Simulation summary

| formula | space group | case | functional | remark | result |
|---|---|---|---|---|---|
| ZrAs2O6F2 | #164 | at the lattice parameters of ZrP2O6F2 | vdW-DF-C09 | - | calculated band gap 3.89 eV |
| Au3Sn | #139 | - | HSE06 hybrid DFT | doubtful: it includes the strain energy of another functional's geometry | formation energy -0.03 eV/atom |
| Mn4NiC2As | #187 | - | HSE06 hybrid DFT | - | density of states within about 0.2 eV of the Fermi level 0.347 states/eV per atom; spin polarisation near the Fermi level -25.35 %; largest spin moment on one atom 2.827 μB |
| Au7Al3 | #12 | - | HSE06 hybrid DFT | - | calculated band gap 0.00 eV |
| ordered ZrPtSe2.5Te1.5 | #6 | +0.8% [100] uniaxial strain | DFT-LDA | - | density of states within about 0.4 eV of the Fermi level 0.291 states/eV per atom |
| TaAlCo3Ni | R3m | - | r2SCAN meta-GGA | - | magnetic moment 0.62 μB/atom |
| TiCo2CuAl2 | Amm2 | - | MS-B86bl | doubtful: it includes the strain energy of another functional's geometry | formation energy -0.45 eV/atom |
| Ga7NAs6 | #160 | at the lattice parameters of In7NAs6 | r2SCAN meta-GGA | - | mean distance to the nearest neighbour 2.507 Å; mean distance from the Ga site to its first shell of neighbours 2.581 Å |
| tungstenite (WS2) | #194 | - | r2SCAN+D3(BJ) | - | electron effective mass 0.53 m_e |
| stannite Cu2CdSnS4 | #121 | -1% [110] uniaxial strain | GGA-PBEsol | - | energy relative to the unstrained cell 0.536 meV/atom; uniaxial stress, positive in tension -0.757 GPa |
| RbMg4Sb3 | #123 | -0.5% [001] uniaxial strain | SevenNet-0 (machine-learned potential) | - | energy relative to the unstrained cell 0.051 meV/atom; uniaxial stress, positive in tension -0.106 GPa |
| Mg5ZnSe3Te3 | P3m1 | - | HSE06 hybrid DFT | - | electron effective mass 0.20 m_e |
| Ag2CuAu9 | #12 | - | rev-vdW-DF2 | doubtful | density of states within about 0.4 eV of the Fermi level 0.274 states/eV per atom |
| RhPt2Cu4Ni | #139 | (001)-plane biaxial strain: -1% | r2SCAN meta-GGA | - | calculated band gap 0.00 eV |
| SnCd2S2Se | #107 | - | r2SCAN meta-GGA | - | lattice constant a 4.007 Å; lattice constant c 16.91 Å; density 5.953 g/cm³; mean distance to the nearest neighbour 2.738 Å; shortest distance from Sn to its first shell of neighbours 2.724 Å; longest distance from Sn to its first shell of neighbours 3.031 Å |
| Pt2Ni3Pb4 | P3m1 | on the lattice of Pt2Ni3Sn4 | r2SCAN+rVV10 | - | density of states within about 0.2 eV of the Fermi level 0.448 states/eV per atom |
| HfNb4C5 | #166 | - | SevenNet-l3i5 (machine-learned potential) | - | lowest optical phonon at the zone centre (negative if imaginary) 87.32 cm⁻¹ |
| ordered Cd0.5Hg0.5Se | #115 | - | PET-OMat-S (machine-learned potential) | - | bulk modulus 43 GPa |
| C7H3F2N | #11 | under 6 GPa | GW (G0W0 from PBEsol) | - | calculated smallest direct gap 5.176 eV |
| ordered MgSn0.5Si0.5As2 | #82 | (100) in-plane biaxial strain of +2%, no out-of-plane cell relaxation | r2SCAN meta-GGA | - | onset of strong absorption (10 per μm) 2.043 eV; reflectance at 589 nm 38.90 %; refractive index at 589 nm 4.212; extinction coefficient at 589 nm 0.639; refractive index at 193 nm 1.466; extinction coefficient at 193 nm 2.280 |
| Hf4RuAg3 | P4/mmm | - | PET-OMat-S (machine-learned potential) | - | elastic constant C44 52.09 GPa; Poisson's ratio (Hill average) 0.369; longitudinal speed of sound in a polycrystal 3.739 km/s; transverse speed of sound in a polycrystal 1.703 km/s; elastic Debye temperature 213.6 K |
| Sr3HfFe2O9 | #123 | - | SevenNet-l3i5 (machine-learned potential) | - | bulk modulus 138 GPa |
| Hf4CrC2N3 | #107 | - | HSE06 hybrid DFT | not the ground state | density of states within about 0.2 eV of the Fermi level 0.171 states/eV per atom; spin polarisation near the Fermi level 0.81 %; largest spin moment on one atom 2.535 μB |
| BaIrAlO6 | #163 | - | r2SCAN meta-GGA | - | lattice constant a 5.104 Å; lattice constant c 11.36 Å; density 5.865 g/cm³; mean distance to the nearest neighbour 1.982 Å |
| LaHI2 | P63/mmc | - | rev-vdW-DF2 | - | formation energy -1.58 eV/atom |
| MgZnGa2Al2O8 | Imm2 | -0.5% biaxial strain in the (001) plane | HSE06 hybrid DFT | - | calculated smallest direct gap 5.510 eV; median energy of the optical transitions 13.62 eV; energy relative to the unstrained cell 0.434 meV/atom; mean in-plane stress, positive in tension -1.295 GPa |
| MgSn2P2 | R-3m | - | PET-MAD-S 1.6 (machine-learned potential) | - | elastic constant C44 30.87 GPa; Poisson's ratio (Hill average) 0.221; longitudinal speed of sound in a polycrystal 4.139 km/s; transverse speed of sound in a polycrystal 2.477 km/s; elastic Debye temperature 288.8 K |
| V8W | #139 | - | GGA-PBEsol | - | elastic constant C33 322.3 GPa; elastic constant C44 34.44 GPa; Poisson's ratio (Hill average) 0.388; longitudinal speed of sound in a polycrystal 5.801 km/s; transverse speed of sound in a polycrystal 2.484 km/s; elastic Debye temperature 353.2 K |
| CrCu3 | #59 | - | DFT-LDA | - | density of states within about 0.2 eV of the Fermi level 0.644 states/eV per atom; largest spin moment on one atom 2.960 μB |
| LuGaB2O6 | R-3 | - | HSE06 hybrid DFT | - | electron effective mass 0.57 m_e |
| Ti2Co3Ni2Al3 | #99 | +4.5% [100] uniaxial strain | GGA-PBEsol | - | magnetic moment 0.02 μB/atom |
| YbHOSe | #11 | - | GGA-PBEsol | - | volume 15.4 Å³/atom |